First-principles data

We ran r²SCAN on the orthorhombic NiAl3 (1 1 2) surface [Cmcm] (no spin) and found that its surface energy is 1.37 J/m2.
We ran r²SCAN on the orthorhombic K2SnS3 (0 1 1) surface [Pnma] and found that its surface energy is 0.31 J/m2.
When SrDy3Si4 [Pmn21] is calculated with r2SCAN+rVV10, the volume is 22.6 Å³/atom.
We ran r2SCAN+U on the (0 0 1) facet of triclinic Ba6Mo5O20(AsO4) [P-1] (on: anion) and found that its adsorption energy of H on an anion is -2.61 eV.
We ran r2SCAN+rVV10 on Mg11CdZn12O24 [P-3m1] and found that its volume is 9.6 Å³/atom.
We ran r²SCAN on monoclinic Cs8Sn7TeI8O48 [C2] and found that its bulk modulus is 49 GPa.
We ran HSEsol on tetragonal ordered Mg0.25Cd0.25Zn0.5Te [I-42m] and found that its formation energy is -0.67 eV/atom.
We ran r2SCAN+rVV10 on chalcopyrite MgGeSb2 and found that its bulk modulus is 46 GPa.
We ran r²SCAN on η2-CuAl [C2/m] and found that its root-mean-square Fermi velocity is 11.04 10⁵ m/s.
When CuSbTe [P3m1] is calculated with revTPSS, the magnetic moment is 0.00 μB/atom.
When the monoclinic ordered In0.5Ga0.5Te (0 0 1) surface [P2/m] is calculated with r2SCAN+rVV10, the surface energy is 0.12 J/m2.
When orthorhombic KSr5Mn6O18 [Cmcm] is calculated with r²SCAN (remark: the magnetic order is undecided), the largest atomic moment is 2.32 μB, the magnetisation is 0.00 T, the size of the spin polarisation at Fermi level is 0.00 % and the lead of parallel spins over the best other order is -78.1 meV per magnetic atom.